Computed values

| formula | symmetry | case | theory | result |
|---|---|---|---|---|
| cubic BaSrMgMoO6 | F-43m | at 5 GPa | HSE | calculated lowest direct bandgap 3.548 eV |
| monoclinic plumbic oxide | C2/m | - | r²SCAN | lowest optical phonon frequency at Γ (imaginary shown as negative) 75.82 cm-1 |
| cubic MgYPdAu | F-43m | - | PET-OMAD-S (machine-learned potential) | bulk modulus B0 92 GPa |
| orthorhombic Cd3Hg2S4Te | Imm2 | at 2 GPa | r²SCAN | distance from S to its farthest first-shell neighbor 2.562 Å; volume change -3.332 % |